DFT results

| Compound | Symmetry | System | Theory | Remark | Result |
|---|---|---|---|---|---|
| hexagonal TaB2 | - | -0.5% [0001] uniaxial strain | r²SCAN | - | density of states within about 0.2 eV of the Fermi level 0.318 states/eV per atom; mean Fermi velocity 9.158 10⁵ m/s; energy relative to the unstrained cell 0.274 meV/atom; uniaxial stress, positive in tension -1.682 GPa |
| RuPtNi2Ge2 | P4mm | - | PBEsol | - | density of states within about 0.2 eV of the Fermi level 0.894 states/eV per atom; spin polarisation near the Fermi level -4.27 %; largest spin moment on one atom 0.185 μB |
| monoclinic Mo5Fe3Ni2 | Cm, #8 | at 10 gigapascals | r²SCAN | - | density of states within about 0.2 eV of the Fermi level 0.834 states/eV per atom; spin polarisation near the Fermi level -16.36 %; largest spin moment on one atom 2.731 μB |
| hexagonal CaInSn | P6_3/mmc, #194 | at 2 gigapascals | PBEsol+D3(BJ)+SOC | - | density of states within about 0.2 eV of the Fermi level 0.348 states/eV per atom |
| tetragonal V3W2Al | P4/mmm, #123 | - | HSE06 | - | density of states within about 0.2 eV of the Fermi level 0.479 states/eV per atom; shear modulus (Hill average) 86.60 GPa; Young's modulus (Hill average) 229.7 GPa; elastic constant C11 380.2 GPa; elastic constant C12 169.2 GPa; elastic constant C13 136.5 GPa |
| orthorhombic MnPt2Al | Cmmm, #65 | +2% biaxial strain parallel to (010) | r²SCAN | not the ground state | density of states within about 0.2 eV of the Fermi level 0.344 states/eV per atom; mean Fermi velocity 6.447 10⁵ m/s; spin polarisation near the Fermi level 21.18 %; largest spin moment on one atom 4.150 μB; orbital moment of the most magnetic element 0.028 μB; energy relative to the unstrained cell 7.397 meV/atom |
| PtSn4 | Ccce | +1% uniaxial strain along [100] | HSE12 | - | density of states within about 0.2 eV of the Fermi level 0.212 states/eV per atom; energy relative to the unstrained cell 1.043 meV/atom; uniaxial stress, positive in tension 1.471 GPa |
| hexagonal Ni7Ag2 | P-62m, #189 | cell parameters taken from Ni7Cu2 | BLYP | - | density of states within about 0.2 eV of the Fermi level 1.541 states/eV per atom; spin polarisation near the Fermi level -77.24 %; largest spin moment on one atom 0.682 μB |
| Ti4MnAu3 | P4/mmm | - | v2-sregTM | - | density of states within about 0.2 eV of the Fermi level 0.748 states/eV per atom; spin polarisation near the Fermi level 10.50 %; largest spin moment on one atom 0.661 μB |
| cubic CdYCu4 | F-43m, #216 | - | HSE06 | - | density of states within about 0.2 eV of the Fermi level 0.333 states/eV per atom |
| orthorhombic TaMoRh8 | Cmmm, #65 | -2% biaxial strain parallel to (001) | r²SCAN | - | density of states within about 0.2 eV of the Fermi level 1.016 states/eV per atom; energy relative to the unstrained cell 14.52 meV/atom; mean in-plane stress, positive in tension -8.369 GPa |
| monoclinic Pd2Ni3In2 | C2/m, #12 | [100], [010] shear strain component = +1.5% | HSE06 | - | density of states within about 0.2 eV of the Fermi level 0.390 states/eV per atom; energy relative to the unstrained cell 0.584 meV/atom; shear stress 0.890 GPa |
| tetragonal NbGeAs | P4/nmm, #129 | - | PBEsol | - | density of states within about 0.2 eV of the Fermi level 0.299 states/eV per atom; shear modulus (Hill average) 92.28 GPa; Young's modulus (Hill average) 231.0 GPa; elastic constant C11 261.8 GPa; elastic constant C12 104.9 GPa; elastic constant C13 85.30 GPa |
| tetragonal LuFeC2 | P4/nmm, #129 | - | PBEsol | - | density of states within about 0.2 eV of the Fermi level 0.476 states/eV per atom; spin polarisation near the Fermi level -39.29 %; shear modulus (Hill average) 102.2 GPa; Young's modulus (Hill average) 263.3 GPa; elastic constant C11 333.8 GPa; elastic constant C12 153.7 GPa |
| monoclinic NiAg2Cu2Al5 | Cm, #8 | - | HSE06 | - | density of states within about 0.2 eV of the Fermi level 0.201 states/eV per atom |
| rock salt GaTe | - | [110] axis strained by +1%, remaining dimensions unchanged | LDA | - | density of states within about 0.2 eV of the Fermi level 0.385 states/eV per atom; mean Fermi velocity 11.81 10⁵ m/s; energy relative to the unstrained cell 0.631 meV/atom; uniaxial stress, positive in tension 0.846 GPa |
| orthorhombic Nb5Cd | Cmmm, #65 | - | BEEF-vdW | - | density of states within about 0.2 eV of the Fermi level 0.979 states/eV per atom |
| PdCd | Pm-3m | on the lattice of PdIn | r²SCAN | - | density of states within about 0.2 eV of the Fermi level 0.390 states/eV per atom |
| monoclinic VW2 | P2_1/m, #11 | - | SCAN | - | density of states within about 0.2 eV of the Fermi level 0.583 states/eV per atom |
| ScNi2Zn | P4/mmm | on the lattice of TiNi2Zn | PBEsol | - | density of states within about 0.2 eV of the Fermi level 0.478 states/eV per atom; mean Fermi velocity 4.379 10⁵ m/s; shear modulus (Hill average) 49.13 GPa; Young's modulus (Hill average) 135.7 GPa; elastic constant C11 209.9 GPa; elastic constant C12 192.1 GPa |
| Bi2Se2Te | I4/mmm | - | HSEsol | - | density of states within about 0.2 eV of the Fermi level 0.215 states/eV per atom |
| Ag4Bi | C2/m | on the lattice of Ag4Sn | r²SCAN | - | density of states within about 0.2 eV of the Fermi level 0.249 states/eV per atom; shear modulus (Hill average) 24.89 GPa; Young's modulus (Hill average) 69.83 GPa; Poisson's ratio (Hill average) 0.403; longitudinal speed of sound in a polycrystal 3.642 km/s; transverse speed of sound in a polycrystal 1.470 km/s |
| hexagonal MoReS4 | P-6m2, #187 | - | LDA | - | density of states within about 0.2 eV of the Fermi level 0.607 states/eV per atom; largest spin moment on one atom 0.000 μB |
| La4CoBiSb | Amm2 | +3% uniaxial strain along [100] | SOGGA11 | - | density of states within about 0.2 eV of the Fermi level 0.711 states/eV per atom |